Pt5Pd3 (space group P4/mmm), (110) surface, 5.9 Å film by DFT (PBEsol) => work function φ 5.5 eV